Crystal  Symmetry  Case  Method  Remark  Result
Sc3HfC2S2  P3m1  neutral C vacancy (next to 3 Hf and 3 Sc), 32-atom cell  r²SCAN  -  density of states within about 0.4 eV of the Fermi level 0.279 states/eV per atom
Ta2Mo  P-3m1  Zr substituting for Ta (next to 6 Mo and 2 Ta), 1 in 24  GGA-PBEsol  -  density of states within about 0.4 eV of the Fermi level 0.985 states/eV per atom
Nb₈Mn  No. 139  neutral N interstitial (Nᵢ), 27-atom supercell  HSE  doubtful  density of states within about 0.4 eV of the Fermi level 0.779 states/eV per atom
W₂TiMoSe₈  No. 25  neutral native W interstitial (Wᵢ), 24-atom supercell  rVV10  doubtful: the cells may differ in a second way, such as a distortion that only some of them made, so their differences needn't come from the stated change  density of states within about 0.4 eV of the Fermi level 0.430 states/eV per atom
AlB2-type VB₂  No. 191  -  HSE12s  -  density of states within about 0.4 eV of the Fermi level 0.285 states/eV per atom
Ti₅Ru₄Zn  No. 123  neutral Zn antisite on the Ti site (Zn_Ti) (site 3 of 3), 40-atom supercell  HSE  -  density of states within about 0.4 eV of the Fermi level 0.250 states/eV per atom
Y2HfIr3  P4/mmm  Pt substituting for Ir (12-fold site), 1 in 27  HSE  doubtful  density of states within about 0.4 eV of the Fermi level 0.284 states/eV per atom
FeCo₃Ni  No. 160  Ru-for-Fe substitution (Ru_Fe), 1 out of 7  r²SCAN  -  density of states within about 0.4 eV of the Fermi level 0.833 states/eV per atom; spin polarisation near the Fermi level -65.76 %; net spin moment of the cell 61.81 μB; largest spin moment on one atom 2.906 μB
PtNi5Al6  Cmmm  neutral Ni vacancy (site 2 of 3), 36-atom cell  r²SCAN+rVV10  -  density of states within about 0.4 eV of the Fermi level 0.401 states/eV per atom
VMoN₂  No. 187  -  HISS  -  density of states within about 0.4 eV of the Fermi level 0.371 states/eV per atom
Zr2Ti2VN5  I4mm  -  GGA-PBEsol  -  density of states within about 0.4 eV of the Fermi level 0.515 states/eV per atom
Nb₂MoVS₈  No. 187  -  LDA  -  density of states within about 0.4 eV of the Fermi level 0.564 states/eV per atom; largest spin moment on one atom 0.000 μB; spin polarisation near the Fermi level -5.68 %